Simulation summary

compound, space group, method, result
Ac3AuSiS7, P63, r2SCAN+rVV10, ⟨V_Bader⟩(Au) 20.4 Å3; ⟨V_Bader⟩(Ac) 23.9 Å3; ⟨V_Bader⟩(Si) 5.5 Å3; ⟨V_Bader⟩(S) 28.1 Å3
Fe3Al, R-3m, r²SCAN, "iron 3d occupation number per atom 6.8; iron 3d band centre (filled states only, Fermi level at zero) -2.60 eV; aluminum 3p occupation number per atom 2.7; aluminum 3p band centre (filled states only, Fermi level at zero) -4.14 eV"
CuZrSnS4, Imma, r²SCAN, volume-specific absorption cross-section σ_abs/V of a small sphere in H₂O (400–700 nm) 14 μm²/μm³; volume-specific absorption cross-section σ_abs/V of a small sphere in H₂O (700–1350 nm) 4.5 μm²/μm³
Ti3AlN, Cmcm, r²SCAN, rigidity modulus 110 GPa; Young's modulus (Y) 268 GPa; Poisson ratio (ν) 0.21; calculated density 4.44 g/cc; bulk modulus 155 GPa; universal anisotropy index (5G_V/GR + KV/KR − 6) 0.18
Rb2TcBr4Cl2, I4/mmm, r2SCAN+rVV10 shifted to the HSE06 gap, refractive index for 589 nm light polarised normal to the c axis 2.19; real part of the refractive index for E ∥ c at 589 nm 2.04
Ca3Ni2Al7, R-3m, r²SCAN, absorptive part of the interband relative permittivity at 0.5 eV 81; absorptive part of the interband relative permittivity at 0.75 eV 45; absorptive part of the interband relative permittivity at 1 eV 34; absorptive part of the interband relative permittivity at 1.25 eV 26; absorptive part of the interband relative permittivity at 1.5 eV 19; absorptive part of the interband relative permittivity at 2 eV 14
ZrNb2W, P4/mmm, r²SCAN, electronic density of states at the Fermi level N(EF) 1.36 per eV per atom
AuInBi, C2/m, r2SCAN+rVV10, unscreened plasma energy of the conduction electrons 5.80 eV; unscreened plasma energy (minimum over polarisation directions) 4.73 eV; lowest plasmon energy 12.16 eV; plasmonic figure of merit −ε′/ε″ at 633 nm 0.91; αs (opaque sample) 25 %; daylight transmittance of a 10 nm film 19 %
SrAuGe, P-6m2, r²SCAN, N_4d(EF) of Sr in states/(eV·Sr atom) 0.33; N_5d(EF) of Au in states/(eV·Au atom) 0.13; N_4s(EF) of Ge in states/(eV·Ge atom) 0.024; N_4p(EF) of Ge in states/(eV·Ge atom) 0.84
Yb2Zn(SO4)2(TeO3)2, P-1, r²SCAN, tellurium 5s occupation number per atom 1.3; VBM-referenced center of mass of the occupied Te 5s partial DOS -7.92 eV; tellurium 5p occupation number per atom 1.9; VBM-referenced center of mass of the occupied Te 5p partial DOS -3.84 eV; sulfur 3p occupation number per atom 1.2; VBM-referenced center of mass of the occupied S 3p partial DOS -6.35 eV
RbBa2PuI8, P2/m, r2SCAN+U, formation enthalpy -1.78 eV atom⁻¹
Hf3IrGa3, Cmcm, r²SCAN, reflectivity at 450 nm 45 %; reflectivity at 550 nm 50 %; reflectivity at 633 nm 55 %; reflectivity at 650 nm 55 %